Computed values

CdPb4SSe4 (I4/m); PET-MAD-S 1.6 (machine-learned potential) (remark: without LO-TO splitting); highest zone-center phonon: 188 cm-1
C10H10Ru (Pnma), [100]–[001] shear strain: +3%; r2SCAN+D3(BJ); calculated band gap: 3.78 eV